Simulation summary

According to HSE06 hybrid DFT, Mg6GeO8 in Fm-3m (+1.6% biaxial strain in the (001) plane) has a calculated band gap of 6.0 eV.
According to r2SCAN meta-GGA, ZrPt7 in Fm-3m (+1.5% uniaxial strain along [111]) has a density of states within about 0.2 eV of the Fermi level of 0.958 states/eV per atom, an energy relative to the unstrained cell of 2.600 meV/atom and a uniaxial stress, positive in tension of 3.550 GPa.
According to r²SCAN+rVV10, TeAsBr in C2/m, monoclinic has a volume of 29 Å³/atom.
According to SevenNet-0 (machine-learned potential), NiV in Pm$\bar{3}$m, cubic has a volume of 12 Å³/atom.
At the SevenNet-0 (machine-learned potential) level, InIr$_7$ in Fm$\bar{3}$m, cubic shows a longitudinal speed of sound in a polycrystal of 4.500 km/s, a transverse speed of sound in a polycrystal of 1.918 km/s and an elastic Debye temperature of 261.0 K.
According to DFT (PBEsol), Mn$_4$Sc$_2$SiGeC$_2$ in Amm2, orthorhombic (shear strain of +2.25% between the [100] and [001] directions) has a density of states within about 0.2 eV of the Fermi level of 0.636 states/eV per atom, a spin polarisation near the Fermi level of 1.94 %, a largest spin moment on one atom of 1.078 μB, an energy relative to the unstrained cell of 1.483 meV/atom and a shear stress of 1.679 GPa.
At the r2SCAN meta-GGA level, Fe$_6$ScGe$_4$ in R$\bar{3}$m, rhombohedral (↑↑ spin arrangement) shows a magnetic moment of 1.4 μB/atom.
At the MS2 level, BeCu2GeS4 in I-4 shows a hole mass (harmonic mean over directions) of 0.627 m_e.